Crystal, Space group, Case, Method, Remark, Defect formation energy at the valence band maximum (q = 0) [eV]
3R-molybdenum(IV) selenide, R3m, "W_Mo, growth conditions most conducive to defect formation", r2SCAN+rVV10 with HSE06 band edges, further charges may be stable, 0.02